Computed values

Task: estimate the r2SCAN+rVV10 result for Ho6RhBi2 (P-62m).
Answer: 11 component of the elastic stiffness tensor in Voigt notation 106 GPa, 12 component of the elastic stiffness tensor in Voigt notation 56.7 GPa, 13 component of the elastic stiffness tensor in Voigt notation 45.7 GPa, 33 component of the elastic stiffness tensor in Voigt notation 104 GPa and 44 component of the elastic stiffness tensor in Voigt notation 46.4 GPa

Q: What does r²SCAN give for Sc$_{2}$MgAg$_{3}$ (P$\bar{3}$m1, trigonal)?
A: The optical dielectric constant (real part, 633 nm) is -4.1 and the imaginary dielectric function ε$_{2}$(633 nm) is 8.1.

Task: estimate the r2SCAN+rVV10 result for C8H7N3S2 (P212121).
Answer: splitting of the top two valence bands 0.00 eV

Q: What does r²SCAN give for LaFeAs2 (Pmma) (remark: metallic, and in good metals electrons carry most of the heat)?
A: The ratio of bulk modulus to shear modulus is 1.91, the speed of sound (longitudinal) is 4.62 km s⁻¹, the transverse acoustic velocity is 2.56 km s⁻¹, the mean sound velocity v$_{m}$ is 2.86 km s⁻¹, the Debye temperature is 307 K and the minimum lattice thermal conductivity is 0.71 W m⁻¹ K⁻¹.